DFT results

Task: estimate the r2SCAN+rVV10 result for the band of the Si-O stretch of O bonded to B and Si (mixed with the bend of OH bonded to Si; motion of the slab's own bonds; one mode per cell) at the reacting site after the step O-H* + BCl3 → O-BCl2* + HCl on low-cristobalite SiO2(101) (single-silanol coverage: 4.9 nm⁻²) (1.6 nm² supercell) (remark: the product may have lower forms).
Answer: average interatomic distance in the bonds that stretch 1.639 Å, Cartesian IFC between the bonded atoms in the bond direction 21.4 eV/Å² and portion of the band attributable to the stated motion 29 %